Relaxed structures from a DFT study of an N vacancy near the interface of amorphous Al2O3 on amorphous Si3N4

They can include metastable forms and reference structures, such as a clean host or a free molecule. Learned potentials proposed many of the starting structures, and made any amorphous part.

A periodic cell (Al104N143O156Si108, net moment 1 μB), relaxed in HSE06:
511
Lattice="11 11 0 -11 11 0 0 0 22.616" pbc="T T T"
Si 0.864 6.183 0.128
O 0.113 4.72 0.222
Si -5.168 12.137 0.237
Si 5.823 12.127 0.214
N -4.387 13.678 0.227
N 6.573 13.668 0.174
O 0.113 15.739 0.236
N 4.484 15.841 0.223
Si 0.883 17.197 0.152
N 4.526 4.848 0.274
N -0.254 1.915 0.397
N -0.291 12.913 0.414
N 0.139 21.226 0.446
O -0.013 7.495 0.494
N 0.089 10.211 0.451
O 0.015 18.52 0.507
Si -0.894 8.858 0.725
Si 5.947 15.178 0.704
Si -0.858 19.884 0.717
N 2.286 3.228 0.782
Al -8.978 9.9 0.769
Al 1.977 9.886 0.76
N 2.267 14.21 0.781
Si -5.002 15.201 0.762
Al -2.177 2.36 0.956
Al -2.222 13.361 0.966
O -2.415 11.555 1.127
O 8.619 11.558 1.088
Si 3.146 12.725 1.074
Si -7.825 12.752 1.079
N 2.178 6.028 1.185
N 2.206 17.047 1.187
Si 3.15 4.621 1.274
N -9.026 11.621 1.346
N 1.932 11.605 1.329
Si 3.13 15.609 1.264
Si 3.289 7.317 1.414
N -4.115 9.145 1.421
N 6.908 9.137 1.384
Si 3.339 18.319 1.42
Si 0.305 0.653 1.505
Si 0.264 11.636 1.52
N -2.254 5.951 1.623
N -2.238 17.046 1.672
N -4.959 11.584 1.824
N 6.085 11.588 1.799
N -8.474 8.691 2.034
N 2.466 8.674 2.032
Si -3.531 10.705 2.006
Si 7.511 10.708 1.978
N -1.484 8.893 2.295
N 6.359 15.619 2.28
N -4.576 15.668 2.343
N -1.484 19.989 2.27
N -6.263 6.992 2.392
N 4.684 7.01 2.385
Si 5.844 8.361 2.516
N 4.021 12.857 2.544
Si -2.944 4.688 2.643
Si -5.069 8.315 2.594
N -6.97 12.903 2.561
Si -2.368 18.506 2.62
N -2.157 3.149 2.662
Si -2.208 7.323 2.657
N -2.181 14.163 2.682
Si -2.86 15.745 2.672
N 3.663 4.521 2.978
Si 4.906 11.407 3.031
N 3.645 15.471 2.953
N -0.073 0.343 3.142
N 4.813 9.602 3.102
N -0.112 11.282 3.149
Si -6.131 11.4 3.076
Si 5.104 5.48 3.171
N -6.128 9.56 3.201
Si 5.073 16.43 3.152
N 7.069 7.496 3.343
N -3.784 7.418 3.392
Si -7.784 9.296 3.48
Si 3.177 9.296 3.465
Si -1.328 10.07 3.588
Si 9.703 10.143 3.586
N -2.919 10.758 3.643
N 8.094 10.786 3.628
Si 3.342 13.925 3.708
Si -7.639 13.977 3.717
N 2.811 10.944 3.898
N -8.127 10.992 3.891
N 1.627 2.625 3.961
N -1.21 6.918 3.956
Si -9.669 11.9 4.038
N 1.658 13.49 3.974
Si 1.294 11.819 4.056
N 0.338 15.928 4.136
N -1.575 18.21 4.068
Si -2.219 3.196 4.434
N -2.84 4.853 4.373
Si -2.147 14.096 4.438
N 5.609 11.724 4.542
N -2.581 15.965 4.454
Si 0.171 6.078 4.592
N -5.383 11.742 4.559
Si -3.763 6.289 4.722
Si -0.872 16.825 4.699
Si -3.745 17.46 4.707
N -5.381 5.665 4.777
N -5.295 16.664 4.79
Si 0.656 3.667 5.026
Si -3.784 11.41 4.987
Si 7.221 11.453 4.966
Si 0.69 14.565 4.975
N -8.267 8.834 5.126
N 2.784 8.8 5.135
N -0.98 9.378 5.135
N -0.944 20.517 5.153
N -3.315 13.177 5.297
N 7.691 13.178 5.303
N -7.001 13.802 5.345
N 4.005 13.797 5.337
Si -1.529 7.742 5.442
N -0.808 2.911 5.495
N -0.774 13.778 5.491
Si -8.278 10.531 5.587
Si 2.696 10.5 5.59
Si -1.672 19 5.61
N 1.12 11.2 5.673
N -9.827 11.293 5.66
Si -6.104 12.411 5.903
Si 4.88 12.398 5.887
N -3.197 7.333 5.993
N -3.369 18.492 6.008
N -0.382 6.731 6.147
N -0.746 17.698 6.211
N -3.786 10.242 6.329
Si -0.157 10.34 6.335
N 7.216 10.327 6.337
Si -0.107 21.45 6.339
Si 5.237 5.544 6.424
Si 5.16 16.528 6.403
N 1.5 3.815 6.515
Si 3.015 7.856 6.511
N 1.478 14.723 6.513
Si 2.948 18.854 6.484
N -7.185 11.303 6.62
N 3.789 11.299 6.608
Si 3.173 3.473 6.695
N -6.383 7.24 6.703
N 4.684 7.255 6.747
Si 3.148 14.439 6.689
Si -3.802 13.898 6.811
Si 7.166 13.911 6.801
Si -3.718 8.581 7.044
N -1.284 11.462 7.012
N 9.756 11.549 7.02
N 3.823 4.969 7.063
Si 7.193 8.693 7.089
N 3.761 15.953 7.053
Si -0.972 2.22 7.16
N -4.943 12.64 7.184
N 6.033 12.648 7.176
Si -0.962 13.127 7.157
N 6.262 15.389 7.244
N 1.843 17.75 7.236
N 1.946 6.764 7.322
N -4.691 15.383 7.258
Si 8.386 10.723 7.524
Si 0.276 6.562 7.643
N 8.818 9.023 7.636
N 0.468 9.408 7.627
Si -2.66 10.661 7.554
Si 0.166 17.509 7.571
N 0.468 20.452 7.605
N -2.391 2.897 7.824
N -7.792 8.994 7.841
N -2.228 8.996 7.765
N -2.363 13.86 7.824
N 3.24 9.005 7.867
N -7.519 13.544 8.117
N 3.485 13.528 8.121
Si 0.861 14.918 8.136
Si 0.887 3.967 8.159
Si -6.424 7.996 8.226
Si 3.525 11.836 8.215
Si -7.47 11.85 8.216
Si 2.922 16.841 8.243
Si 3.013 5.84 8.291
Si 4.601 8.018 8.27
N 0.267 2.416 8.456
N -0.287 5.117 8.482
N -4.782 8.374 8.521
N 0.248 13.365 8.47
N -0.311 16.08 8.475
N 6.223 8.454 8.582
Si -0.823 8.878 8.639
Si -9.158 9.666 8.624
Si 1.847 9.651 8.638
Si -0.816 19.88 8.601
N -8.953 11.338 8.808
N 2.05 11.321 8.826
Si -4.731 12.128 8.828
Si 6.265 12.12 8.81
N -0.294 7.393 9.018
N 7.63 11.062 9.033
Si -4.941 15.078 9.031
Si 6.027 15.075 9.018
N -0.318 18.381 8.964
N 2.173 4.616 9.091
N -3.39 11.063 9.058
N 2.134 15.598 9.07
N 3.888 6.894 9.423
N -6.233 11.511 9.375
N 4.774 11.48 9.364
N 3.824 17.884 9.377
Si -2.723 3.256 9.481
Si -2.693 14.247 9.479
Si 3.277 3.432 9.6
N -3.507 4.822 9.577
N -4.288 13.566 9.571
N 6.691 13.56 9.562
Si 3.257 14.435 9.586
N -3.475 15.821 9.586
Si 1.189 1.554 9.667
Si 1.19 12.537 9.683
Si -0.418 6.045 9.977
N -1.05 9.828 9.982
N -6.318 15.321 9.998
N 4.661 15.316 9.996
Si -0.406 17.048 9.952
N -1.071 20.812 9.954
Si -4.78 8.437 10.257
Si 6.221 8.454 10.313
N 1.635 9.155 10.278
N 1.617 20.164 10.256
Si -2.598 10.335 10.428
Si 8.399 10.35 10.424
N 2.346 2.452 10.628
N 2.345 13.452 10.629
Al -7.916 8.132 10.676
Al 3.102 8.133 10.715
N -1.653 3.092 10.815
O -4.7 6.755 10.844
N -6.276 9.111 10.797
N -1.643 14.072 10.825
Si -3.344 5.743 10.901
O -1.793 6.184 10.931
O 6.331 6.764 10.861
N 4.729 9.119 10.867
Si -6.404 10.851 10.933
Si 4.598 10.865 10.938
Si -3.312 16.748 10.908
O -1.768 17.203 10.928
Si 0.31 21.064 10.943
N 0.278 0.854 10.96
Si 0.33 10.059 10.969
N 0.299 11.848 11
Al 4.565 16.823 11.021
Al 4.598 5.817 11.054
O 0.713 5.91 11.091
O 0.728 16.934 11.066
N -3.505 9.046 11.182
N 7.502 9.072 11.212
Si -1.152 1.62 11.556
Si -1.147 12.602 11.573
N -2.332 11.432 11.676
N 8.662 11.456 11.659
O -7.731 11.105 11.919
O 3.275 11.114 11.934
O 3.441 17.922 11.931
O 3.459 6.91 11.959
N -5.312 11.432 12.118
N 5.69 11.452 12.116
Al -8.343 12.754 12.307
Al 2.657 12.767 12.31
Al -1.766 4.024 12.417
O -3.339 4.979 12.438
O 0.013 9.587 12.437
Al -1.763 15.003 12.426
O -3.317 15.987 12.445
O -0.01 20.607 12.414
O 4.98 5.165 12.809
Al 0.944 5.804 12.787
O 4.959 16.195 12.8
Al 0.945 16.809 12.764
Al -3.637 11.313 12.888
Al 7.364 11.312 12.879
Al -3.689 8.469 12.961
Al 7.31 8.472 12.983
O -7.009 13.767 13.083
O 3.997 13.779 13.082
O -1.167 2.341 13.173
O -1.181 13.33 13.188
O -0.435 4.719 13.274
O -0.425 15.71 13.256
O 1.989 4.443 13.359
Al -6.243 10.239 13.388
Al 4.74 10.252 13.376
Al -5.651 12.754 13.427
Al 5.355 12.764 13.429
O 1.994 15.454 13.351
Al -6.688 7.249 13.462
O -4.824 7.249 13.473
O 6.171 7.248 13.486
Al 4.311 7.272 13.49
O 1.434 1.702 13.705
O 1.149 7.195 13.726
Al -1.06 9.732 13.712
O 1.438 12.714 13.716
O 1.126 18.195 13.716
Al -1.058 20.725 13.71
Al -4.507 5.5 13.813
O -2.117 8.275 13.8
Al -4.498 16.497 13.825
O -2.116 19.272 13.811
Al 0.624 3.358 13.911
Al 3.686 4.408 13.938
O -7.055 8.859 13.896
O 3.938 8.877 13.925
O -4.372 9.854 13.885
O 6.621 9.86 13.886
O -3.917 12.782 13.92
O 7.091 12.781 13.919
Al 0.64 14.373 13.919
Al 3.686 15.413 13.937
O 8.749 10.911 14.242
O -2.252 10.915 14.255
O -6.517 11.584 14.476
O 4.482 11.595 14.473
O 3.823 6.173 14.784
Al -2.196 12.716 14.841
Al 8.801 12.712 14.836
O 3.818 17.175 14.779
O 0.274 9.868 14.897
O 0.28 20.86 14.886
Al 0.881 8.205 15.029
Al -10.002 11.533 15.045
Al 0.882 19.197 15.029
O -3.136 5.972 15.081
Al 0.998 11.54 15.052
O 5.956 15.283 15.141
O -3.131 16.975 15.093
O -5.033 15.29 15.162
Al -2.185 7.426 15.397
Al -2.179 18.427 15.409
O -2.252 3.422 15.486
Al 7.471 10.266 15.549
O -2.249 14.424 15.494
Al -3.526 10.266 15.553
O -0.499 1.253 15.704
O 0.556 3.559 15.687
O 3.396 3.688 15.661
O -0.495 12.266 15.715
O 0.557 14.575 15.691
O 3.388 14.686 15.655
O -0.476 7.397 15.958
O -0.472 18.398 15.971
O -8.664 11.129 16.106
O 2.336 11.127 16.108
Al -3.536 4.571 16.176
Al 3.098 6.762 16.243
O 2.195 8.281 16.207
Al -6.739 11.261 16.196
Al 4.258 11.255 16.19
Al -3.524 15.576 16.193
Al 3.101 17.765 16.239
O 2.202 19.285 16.195
O -2.898 8.772 16.328
O 8.101 8.774 16.335
O -4.967 10.693 16.435
O 6.029 10.693 16.425
O -2.834 11.869 16.429
O 8.164 11.865 16.425
Al -6.042 14.468 16.504
Al 4.95 14.459 16.495
Al -0.933 3.573 16.643
O 1.748 5.681 16.585
O 1.753 16.687 16.598
Al 1.976 3.931 16.684
Al -0.928 14.568 16.653
Al 1.979 14.935 16.693
O -6.114 12.765 16.877
O 4.875 12.758 16.883
Al 0.163 6.289 17.18
Al 0.164 17.285 17.191
O -1.218 5.185 17.332
Al -8.67 9.722 17.265
Al 2.326 9.723 17.271
Al -4.383 12.303 17.288
Al 6.609 12.295 17.283
O 6.81 14.187 17.339
O -1.221 16.183 17.338
Al -1.09 11.808 17.359
Al 9.908 11.807 17.353
O -4.178 14.191 17.36
O -4.214 5.669 17.555
O -7.019 10.119 17.589
O 3.981 10.111 17.587
O -4.204 16.671 17.574
O 4.145 6.814 17.655
O 4.144 17.825 17.652
O -1.405 2.488 17.959
O -1.439 10.188 18.048
O -1.409 13.488 17.973
O 9.55 10.193 18.061
O -6.446 15.151 18.098
O 4.539 15.155 18.081
Al -5.159 6.969 18.226
Al 5.84 6.965 18.235
Al -2.798 8.956 18.218
Al 8.194 8.955 18.224
O 1.501 3.419 18.307
O -4.646 8.605 18.294
O 6.351 8.603 18.304
O 1.493 14.415 18.309
O 0.477 0.802 18.359
O 0.475 11.802 18.366
O 1.331 9.271 18.605
Al -5.586 10.1 18.634
Al 5.402 10.094 18.643
O 1.331 20.267 18.596
Al -4.692 15.319 18.748
Al 6.299 15.319 18.728
O 0.814 6.436 18.796
O -2.043 7.434 18.809
O -4.302 11.388 18.84
O 6.696 11.369 18.831
O 0.808 17.437 18.808
O -2.039 18.44 18.823
Al 3.651 6.223 19.299
Al -0.041 10.281 19.282
Al 3.648 17.227 19.292
Al -0.034 21.282 19.276
Al 1.475 1.908 19.414
Al -1.83 5.761 19.364
Al 1.461 12.911 19.425
Al -1.83 16.767 19.382
Al -1.796 3.147 19.518
Al -1.796 14.147 19.532
O -3.094 4.455 19.583
Al 4 14.369 19.638
O -3.092 15.462 19.61
O -7.737 12.793 19.696
O 3.248 12.791 19.704
Al -6.987 14.371 19.655
O -0.664 4.468 19.758
O -5.642 6.162 19.83
O 5.359 6.162 19.843
O -0.667 15.473 19.768
Al 1.093 4.801 19.903
Al 1.258 7.82 19.85
Al 1.088 15.809 19.926
Al 1.266 18.82 19.857
O 2.938 4.79 19.973
O 3.07 7.721 19.993
O 2.931 15.793 19.963
O 3.076 18.726 19.998
O -2.995 9.446 20.057
O 7.994 9.437 20.085
O -6.486 10.168 20.16
O 4.497 10.16 20.166
O -5.305 14.426 20.2
O 5.687 14.413 20.164
Al -3.112 11.278 20.304
Al 7.892 11.277 20.292
O 8.102 13.068 20.329
O -0.157 8.77 20.397
O -2.891 13.079 20.372
O -0.143 19.78 20.4
O 9.787 11.249 20.456
O -1.22 11.252 20.454
Al -1.812 8.174 20.599
Al -1.792 19.178 20.605
O -9.594 11.524 20.699
O 1.389 11.523 20.709
O 1.041 3.137 20.904
O 1.018 14.138 20.918
Al 3.302 11.34 20.967
Al -7.673 11.352 20.965
O 1.13 6.303 21.143
O -1.937 6.438 21.071
O -1.926 17.45 21.089
Al -6.899 8.71 21.177
Al 4.081 8.702 21.18
Al -3.782 14.404 21.227
Al 7.203 14.378 21.195
O 1.133 17.311 21.158
O -5.085 8.099 21.469
O 5.897 8.1 21.481
Al -0.06 0.499 21.696
Al -0.078 11.499 21.707
Al -5.683 6.338 21.835
O -4.256 11.053 21.81
O 6.74 11.054 21.785
Al 5.324 6.341 21.854
O -8.117 9.777 21.899
O 2.845 9.754 21.892
O -2.222 3.7 22.24
O -4.189 5.241 22.176
Al -3.961 9.232 22.228
Al 7.058 9.241 22.177
O -4.167 16.268 22.219
O -2.156 8.767 22.283
O -2.217 14.738 22.284
O -2.126 19.781 22.284
N -6.813 12.216 22.408
N 4.168 12.176 22.414
Al -2.322 5.451 22.491
O 3.898 7.441 22.49
O -7.076 7.456 22.49
Al -2.288 16.49 22.534
Si 0.797 3.243 22.556
Si 0.77 14.243 22.576
